Calculated properties

At the vdW-DF2 level, tBuNH2 adsorbed on bare Co(0001) (coverage 1.19 per nm², intact) shows a shortest N-Co bond length between adsorbate and surface of 2.25 Å.